With r2SCANh, we obtain for MgS (F-43m) a theoretical E_gap of 4.73 eV.

With r²SCAN, we obtain for CoTlO2 (R32) a theoretical E_gap of 0.13 eV.

With HSEsol, we obtain for PbRbSb (P63mc) a theoretical E_gap of 0.63 eV.

In experiments on Al3Pd2Ce (P6/mmm), the band gap is 0 eV (a metal, no gap). With r²SCAN, we obtain for Al3Pd2Ce (P6/mmm) a theoretical E_gap of 0.00 eV.

Calculations on LuLaN2 (R-3m) with HSEsol yield a theoretical E_gap of 0.80 eV.

With r2SCAN+U+rVV10, we obtain for Fe2LiBr6 (Pnnm) a theoretical E_gap of 1.04 eV.

With r2SCANh, we obtain for pyrite-type ZnSe2 (Pa-3) a theoretical E_gap of 1.72 eV.

With r²SCAN, we obtain for RbNiFeCl6 (P312) a theoretical E_gap of 1.33 eV.

With HSE, we obtain for Rh2CaB2 (Fddd) a theoretical E_gap of 0.00 eV.

With DD-r2SCANH with spin-orbit coupling, we obtain for TaMg2LuO6 (R3) a theoretical E_gap of 7.30 eV.

With DD-r2SCANH with spin-orbit coupling, we obtain for Ba3Hf2GeO9 (P-3m1) a theoretical E_gap of 6.55 eV.

With HSE, we obtain for Lu7P3S6 (P-31m) a theoretical E_gap of 1.03 eV.

Calculations on TaCsS3 (Cmc21) with HSE yield a theoretical E_gap of 1.28 eV.

In experiments on TaLaON2 (perovskite), the optical gap is 2.0 eV (powder, 298 K, diffuse reflectance onset). With HSE, we obtain for TaLaON2 (Fmmm) a theoretical E_gap of 1.64 eV.

With r²SCAN, we obtain for Co3Np2Si (P63/mmc) a theoretical E_gap of 0.00 eV.

Calculations on TcO3 (P4/nmm) with r²SCAN yield a theoretical E_gap of 0.00 eV.

Experiment gives BiLi3 (Fm-3m) a band gap of 0.7 eV (thermal gap). With r²SCAN, we obtain for BiLi3 (Pm-3n) a theoretical E_gap of 0.73 eV.

With HSE, we obtain for Re3PS3 (P-1) a theoretical E_gap of 0.91 eV.

With HSE, we obtain for ZnB2S4 (I-4) a theoretical E_gap of 3.70 eV.

Calculations on BiZnO2I (P4mm) with HSE yield a theoretical E_gap of 2.79 eV.

Calculations on PdBaCl6 (R-3m) with HSE yield a theoretical E_gap of 1.73 eV.

With HSE, we obtain for Ca2SrP2 (P-3m1) a theoretical E_gap of 2.32 eV.

Calculations on CaHf3Se6Cl2 (R-3m) with HSE yield a theoretical E_gap of 1.38 eV.

Calculations on Cs3LuCl6 (I4/m) with r2SCAN+rVV10 yield a theoretical E_gap of 5.55 eV.

Calculations on BeTi6As2 (P-62m) with r²SCAN yield a theoretical E_gap of 0.00 eV.

With r2SCAN+U, we obtain for Li7Fe6O13 (R-3) a theoretical E_gap of 0.59 eV.

With G0W0 with spin-orbit coupling, we obtain for cubic ScKRb2F6 a theoretical E_gap of 10.96 eV.

Calculations on Li5(CN2)N (P-6m2) with HSE yield a theoretical E_gap of 2.95 eV.

With DD-r2SCANH with spin-orbit coupling, we obtain for Lu2TeO6 (P321) a theoretical E_gap of 6.45 eV.

In experiments on MoBaO4 (scheelite, I41/a), the optical gap is 4.47 eV (powder, ball-milled 30 min at 850 rpm, crystallite size 27 nm, UV-Vis absorption). With HSE, we obtain for MoBaO4 (Pnma) (no spin) a theoretical E_gap of 6.10 eV.

Calculations on Sc2Cl3 (P6322) with HSE yield a theoretical E_gap of 0.00 eV.

Calculations on Be3P2 (P42/nmc) with r2SCAN+rVV10 yield a theoretical E_gap of 1.08 eV.